At the r²SCAN level, near-interface Mg_Hf in an a-HfO2/a-InGaZn4O7 stack (0.7 Å into the amorphous HfO2 from interface 1, at a site bonded to 5 O, Fermi level at the VBM of amorphous InGaZn4O7, against hcp Mg and hcp Hf) (remark: one site in one model; not converged with the cell's size; not checked against measurements) shows a formation energy (charge +2) of 4.82 eV and a formation energy (charge -2) of 7.37 eV.
According to r²SCAN with a full core hole, an O atom (neighbours Zn at 1.98 Å (which has 4 O), Zn at 2.10 Å (4 O), In at 2.11 Å (5 O), In at 2.15 Å (5 O)) in amorphous In-Zn oxide (In:Zn = 1:2) (defect-free, quenched sample 6, 1 eV broadening, energy scale calibrated to ZnO's measured peak) (remark: such values missed their lab check; a learned potential made the glass) has an onset of the O K-edge absorption (where the cross-section reaches 0.25 Mb) of 531.81 eV, a centroid of the O K-edge absorption (over 528 to 548 eV) of 538.28 eV, a peak energy of the O K-edge absorption (1st of 2 peaks) of 534.8 eV and a peak energy of the O K-edge absorption (2nd of 2 peaks) of 537.7 eV.
According to r²SCAN, F diffusing interstitially in ZrSi2 (zirconium disilicide) (#63) (at the highest saddle for diffusion within the (010) plane, F next to 2 Si and 1 Zr) has a shortest F-Si distance of 1.76 Å, a shortest F-Zr distance of 2.22 Å, a distance of F from the nearest ideal Si site of 1.21 Å and a length of F's hop of 2.45 Å.
At the LAK on r²SCAN geometries level, an O atom (bonded to 2 Ga and 1 Zn; 1.88 Å from the defect) at interstitial H (charge +1; as a hydroxyl; nearest metals Ga at 2.3 Å, Ga at 2.4 Å, Ga at 2.6 Å, Zn at 2.6 Å and Ga at 3.1 Å) in amorphous Ga-Zn oxide (Ga:Zn = 5:1) (remark: such values missed their lab check; a learned potential made the glass) shows a quadrupole coupling C_Q of ¹⁷O of 4.64 MHz.